Simulation summary

crystal, space group, system, theory, remark, result
GaS, #166, "2D sheet, layer count 3", PBE+D3(BJ), -, mean distance to the closest neighbouring atom 2.358 Å; distance between the outermost atomic planes 20.07 Å; average spacing between neighboring layers 7.708 Å
InBi, #129, "(100) surface, 12.2-Å-thick slab", DFT-PBEsol, -, mean distance to the closest neighbouring atom 3.118 Å; slab thickness between the outermost nuclei 9.710 Å; smallest interatomic separation 3.082 Å
SnHfGe₂, #160, "(112̄0) surface, 8.7-Å-thick slab", DFT-PBE, "doubtful: the cells may differ in a second way, such as a distortion that only some of them made, so their differences needn't come from the stated change", mean distance to the closest neighbouring atom 2.744 Å; slab thickness between the outermost nuclei 5.391 Å; smallest interatomic separation 2.639 Å
PdNi, #166, "(112̄0) surface, 6.6-Å-thick slab", DFT-PBEsol, -, mean distance to the closest neighbouring atom 2.479 Å; slab thickness between the outermost nuclei 5.323 Å; smallest interatomic separation 2.369 Å
Ti₂C, #166, "(112̄0) surface, 4.6-Å-thick slab", DFT-PBEsol, -, mean distance to the closest neighbouring atom 2.024 Å; slab thickness between the outermost nuclei 2.979 Å; smallest interatomic separation 2.006 Å
cubic Cs₂ZrI₆, -, "(111) surface, 20.0-Å-thick slab", DFT-r2SCAN, -, mean distance to the closest neighbouring atom 3.148 Å; slab thickness between the outermost nuclei 17.04 Å; smallest interatomic separation 2.860 Å
Nb₂N₃, #164, "(101̄0) surface, 10.4-Å-thick slab", DFT-PBEsol, -, mean distance to the closest neighbouring atom 1.806 Å; slab thickness between the outermost nuclei 9.084 Å; smallest interatomic separation 1.328 Å
HfTi₂N₃, #164, "(101̄0) surface, 5.4-Å-thick slab", DFT-PBE, -, mean distance to the closest neighbouring atom 1.958 Å; slab thickness between the outermost nuclei 4.178 Å; smallest interatomic separation 1.916 Å
CSi3, P3m1, "(11-20) surface, 8.4 Å film", DFT-r2SCAN, -, mean distance to the closest neighbouring atom 1.983 Å; slab thickness between the outermost nuclei 8.014 Å; smallest interatomic separation 1.807 Å
BN, #187, "2D sheet, layer count 3", rev-vdW-DF2, -, mean distance to the closest neighbouring atom 1.449 Å; distance between the outermost atomic planes 6.544 Å; average spacing between neighboring layers 3.272 Å
NbV₂Si₆, #21, "(001) surface, 19.2-Å-thick slab", DFT-PBEsol, -, mean distance to the closest neighbouring atom 2.484 Å; slab thickness between the outermost nuclei 17.28 Å; smallest interatomic separation 2.424 Å
ordered In₀.₈Al₀.₂N, #12, "(110) surface, 6.1-Å-thick slab", DFT-PBEsol, -, mean distance to the closest neighbouring atom 2.066 Å; slab thickness between the outermost nuclei 5.279 Å; smallest interatomic separation 1.889 Å
ordered MoSe₁.₅S₀.₅, -, 2D sheet, DFT (LDA), -, mean distance to the closest neighbouring atom 2.435 Å; distance between the outermost atomic planes 3.360 Å; cell parameter a 3.209 Å; cell parameter along the b axis 5.553 Å; mean interatomic distance between sulfur and its 3 nearest neighbouring atoms 2.376 Å; mean interatomic distance between selenium and its 3 nearest neighbouring atoms 2.498 Å
Ni₃P₂Cl₂, #12, "(010) surface, 7.9-Å-thick slab", DFT-PBE, -, mean distance to the closest neighbouring atom 2.194 Å; slab thickness between the outermost nuclei 7.905 Å; smallest interatomic separation 2.141 Å
CuGaAl, -, "(110) thin film, ca. 8 Å thick, outermost aluminum exchanged for zinc", DFT-PBEsol, -, mean distance to the closest neighbouring atom 2.443 Å; distance between the outermost atomic planes 5.990 Å; distance from a substituted site to the nearest host atom in the film 2.430 Å
NaLaS₂, #141, "(110) surface, 8.1-Å-thick slab", DFT-PBEsol, -, mean distance to the closest neighbouring atom 2.739 Å; slab thickness between the outermost nuclei 6.094 Å; smallest interatomic separation 2.720 Å